CH3CH(CH3)OH* → CH3CH(CH2)OH* + H* on EtCp-precovered Ir(111) (1.9 EtCp/nm²), surface cell area 1.61 nm² by RPBE//rev-vdW-DF2 (remark: it binds differently on the clean surface; the clean surface's cell may differ in width) => change in transition-state energy from the clean surface, with both energies relative to the gas 0.52 eV
Al(CH3CH(CH2)CH3)3 adsorbed on Al-terminated θ-CuAl2(001) precovered with 1.6 hfac per nm², 1.83 nm² cell, hfac: hexafluoroacetylacetonate by r²SCAN+rVV10//rev-vdW-DF2 (remark: the same calculation in rev-vdW-DF2 missed its lab check on clean surfaces; the surface itself rearranges; it may split as it lands; an adsorbed state may be short-lived; it binds differently on the clean surface) => adsorption energy difference from the bare surface (positive if weaker) 0.41 eV
S diffusion along the coincidence interface of Ir(111) with Al-terminated α-Al2O3(0001), matched at 3:1 surface cells, rotated by 30°, Al2O3 strained by -1.1% and -1.1% by RPBE (remark: the same calculation in r2SCAN missed its lab check; an idealized interface; the cell's two interfaces act on each other across the thin layer) => energy of substitutional S relative to the lowest-energy S configuration there 0.00 eV, ΔE(S_Ir–V_Ir) vs. the lowest-energy S configuration there 0.14 eV, relative stability of the S interstitial/interstitialcy (energy above the lowest-energy S state there) 1.15 eV
WCl5* → WCl4* + Cl* on W-precovered, Si-terminated tetragonal WSi2(112) (18.5 W/nm²), surface cell area 1.24 nm² by harmonic transition-state theory on RPBE//rev-vdW-DF2 (remark: the layer is metastable; the saddle is mainly another motion than the bond's breaking; may be too fast, as any rise to the separated fragments isn't counted; further bonds break past the saddle) => common logarithm of the reaction probability per molecule striking the surface from the gas at 300 °C 0.0
monoclinic HfO2(010) between Pt(111) electrodes, Hf atom (bonded to 4 O at 1.97 to 2.08 Å, 1 Pt at 2.67 Å and 1 N at 2.74 Å; bonded to the added N; 2.5 Å into the monoclinic HfO2(010) from the electrode's outer plane) at interstitial N (1.2 Å outside the electrode's outer plane) in a stack by LAK ΔSCF on r²SCAN geometries (remark: atoms' shifts narrowly missed their lab check; one small model of the interface; the frozen core made Hf's shifts 21% too large in test molecules) => EB(Hf 4f, with defect) − EB(Hf 4f, same atom without defect) 0.33 eV
fluorinated (111) facet of bixbyite-phase In2O3 with 3.4 bridge-bonded F per nm², etch step *InF2 + *O + HF(g) + H2O(g) → *InF2-F + *O-H + H2O(g) (HF splitting its H-F bond over InF2 and O, with H2O as the proton's relay), 1.78 nm² surface cell by HSE06-D3(BJ)//r²SCAN+rVV10 (remark: not checked against measurements) => ΔE_ads of the co-adsorbed reactant pair (negative if favorable) -1.59 eV, overall reaction energy (isolated reactants to isolated products) -1.02 eV, adsorbed product complex energy with respect to the isolated reactants -1.59 eV, E_des of the gaseous product 0.57 eV
fourth intermediate in the aqueous cleavage of the B-N bond of B(NH2)2-NHB(NH2)2 (a cluster model of boron nitride) by HF with H3O⁺, 3 further explicit waters, etchant at 1 mol/L, its parts already together, associative path; at this point: adduct by ωB97M-V/SMD//B3LYP-D4 => WBI(B–N_leaving) 0.67, q_IAO(central B) 0.88 e, q_IAO(leaving N) -0.71 e, WBI of the newly formed B–F bond 0.73
near-interface Ga dangling bond (three N neighbours) with an extra O, SiO2 on polar-face Al0.25Ga0.75N, in Al0.25Ga0.75N, 0.6 Å from the metal-polar Al0.25Ga0.75N(0001)/SiO2 interface (no. 1) by HSE06 (remark: one site in one model; a lower structure may be missing; the passivant also bonds to other atoms; the passivant doesn't stay bonded at the defect; the defect moves or rebonds away from this site; this method missed its lab check) => (+1/-1) charge transition level above the VBM of Al0.25Ga0.75N 1.30 eV
the reaction MoF6* + SiI3* → MoF5* + SiFI3* on Mo/Si-terminated tetragonal MoSi2(110) by harmonic transition-state theory on RPBE//rev-vdW-DF2 (remark: the path may rise further; only an estimate, as no saddle converged) => log10 of the forward rate constant in s⁻¹ at 200 °C, per site at unit coverages 4.0, log10 of the forward rate constant in s⁻¹ at 300 °C, per site at unit coverages 5.6, log10 of the forward rate constant in s⁻¹ at 400 °C, per site at unit coverages 6.7, log10 of the reverse rate coefficient in s⁻¹ per surface site at 300 °C, for unit coverages of the reacting species -5.6
the aqueous cleavage of the Si-N bond of Si(NH2)2(OH)-NHSiH3 (a cluster model of silicon nitride) by H3PO4, 1 further explicit water, etchant at 1 mol/L, associative path by r²SCAN-D4/SMD//B3LYP-D4 (remark: this method missed its lab check; probably overstates the barrier, as another protonated group would leave first; ωB97M-V's Si-N barriers are far below those from measured etch rates) => largest free energy barrier at 25 °C measured from the reactants or any preceding minimum 32.9 kJ/mol, base-10 logarithm of the per-bond Eyring rate in s⁻¹ at 25 °C and an etchant concentration of 1 mol L⁻¹ 7.0
SiH3Cl* → SiH3* + Cl* step on Si-terminated NiSi2(111) at a CH2CHCH2 precoverage of 5.2 nm⁻², surface cell area 1.15 nm² by harmonic transition-state theory on rev-vdW-DF2 (remark: this method missed its lab check on clean surfaces' barriers; the layer has a lower arrangement that the search missed; the surface itself rearranges; the layer rearranges into a higher form than its reference, and a lower one may exist; the search may have missed a lower arrangement of the layer; only an estimate, as no saddle converged) => log10 of the reactive uptake coefficient at 300 °C, excluding site blocking by the layer -21.0
amorphous In-Ga-Zn oxide (In:Ga:Zn = 4:2:3), In atom (bonded to 5 O and 1 H; to 5 O without the defect; 2.05 Å from the defect) at an O vacancy with one H 3.5 Å away (charge -1; as H on metal; the missing O was bonded to 3 In and 1 Zn; the metals nearest to the vacant site are In at 1.9 Å, In at 2.2 Å, In at 2.2 Å, In at 2.4 Å and Zn at 2.9 Å) by HSE06 on r²SCAN geometries (remark: such values missed their lab check, which had only other elements; a learned potential made the glass; it may ionize in a larger cell; metals trap two of the electrons, and in HSE06 such forms are almost never as stable as charge +1) => ¹¹⁵In C_Q 281 MHz
interstitial Mg in amorphous Na2Si2O5, in charge state +2, EF = (E_VBM + E_CBM)/2, averaged over the most favourable site per cell by r2SCAN (remark: not checked against measurements; a learned potential made the glass) => incorporation energy with respect to bulk Mg -2.84 eV, dissolution energy with respect to a free Mg atom -4.55 eV
ZnInGaO4 in R3m, Fe on In's site, ordered model, charge +1, 4 unpaired electrons by PBEsol (partly with r²SCAN force constants) + T-matrix (remark: not checked against measurements; the defect's scattering is probably a little low; a charged defect's resonance can depend on the cell's size; leaves out scattering by the defect's spin or reorientation; the change in the bonds probably reaches beyond the atoms calculated; the real, disordered material conducts heat much less well) => lowest resonance frequency in phonon scattering from the phase shifts, including broad resonances 2.1 THz
a single Cr adatom on monolayer 1T-PtSe2 by PBEsol (remark: the same calculation in r2SCAN+rVV10 missed its lab check on barriers; a closer site of lower spin may have been missed) => lowest hopping diffusion barrier 0.331 eV
2H-MoS2 in P63/mmc, interstitial Co by HSE06 (remark: a lower state may be missing; this method missed its lab check) => lowest stable charge state q 0.00 e